Hf2TiC3 [Cmmm]
functional: PBE
density of states within about 0.4 eV of the Fermi level: 0.141 states/eV per atom

PtSeTe [P3m1]
functional: PBEsol
remark: doubtful
density of states within about 0.4 eV of the Fermi level: 0.334 states/eV per atom

KNa3In2Al2 [P-4m2], Tl substituting for In (site 2 of 2), 1 in 8
functional: PBEsol
density of states within about 0.4 eV of the Fermi level: 0.227 states/eV per atom

ordered HfTa$_{0.5}$Nb$_{0.5}$C$_2$ [P2/m], neutral vacant tantalum site, 32 atoms/cell
functional: PBEsol
density of states within about 0.4 eV of the Fermi level: 0.249 states/eV per atom

MoAlB MAB phase, neutral vacant boron site, 30 atoms/cell
functional: PBEsol
density of states within about 0.4 eV of the Fermi level: 0.233 states/eV per atom

In$_3$GaAl$_2$As$_2$Sb$_4$ [C2]
functional: LDA
density of states within about 0.4 eV of the Fermi level: 0.392 states/eV per atom

WN [P3m1], neutral W vacancy, 36-atom cell
functional: LDA
density of states within about 0.4 eV of the Fermi level: 0.574 states/eV per atom

Ag-Cu-Al compound Ag$_4$Cu$_3$Al [Pmm2]
functional: LDA+SOC
density of states within about 0.4 eV of the Fermi level: 0.292 states/eV per atom

ordered Ta$_{0.5}$Nb$_{0.5}$C [Pmm2], neutral vacant niobium site, 32 atoms/cell
functional: PBEsol
density of states within about 0.4 eV of the Fermi level: 0.574 states/eV per atom

Y-Al compound YAl$_2$ [Fd$\bar{3}$m], neutral vacant yttrium site, 48 atoms/cell
functional: PBE
remark: doubtful: the average over energy may be far from the value at the Fermi level itself, and can even change the other way
density of states within about 0.4 eV of the Fermi level: 0.512 states/eV per atom

lithium titanium selenide LiTi$_3$Se$_6$ [P$\bar{3}$m1], neutral interstitial nitrogen atom, 30 atoms/cell
functional: rev-vdW-DF2
remark: doubtful
density of states within about 0.4 eV of the Fermi level: 0.328 states/eV per atom

Ti-Al compound TiAl [C2/m], niobium dopant on a titanium site, 1 out of 18
functional: r2SCAN+rVV10
density of states within about 0.4 eV of the Fermi level: 0.618 states/eV per atom

Ag-In compound Ag$_2$In$_5$ [C2/m]
functional: PW91
density of states within about 0.4 eV of the Fermi level: 0.420 states/eV per atom

tantalum niobium carbide TaNbC [P2/m], +1% biaxial strain in the (001) plane ({10-10} of the parent hexagonal lattice)
functional: PBEsol
density of states within about 0.4 eV of the Fermi level: 0.388 states/eV per atom

Nb$_4$CN$_2$ [I$\bar{4}$m2]
functional: PBEsol
density of states within about 0.4 eV of the Fermi level: 0.450 states/eV per atom

TaMo$_3$S$_6$Se$_2$ [Pm], chlorine dopant on a sulfur site (site 2 of 6), 1 out of 12
functional: r2SCAN+D3(BJ)
remark: doubtful
density of states within about 0.4 eV of the Fermi level: 0.146 states/eV per atom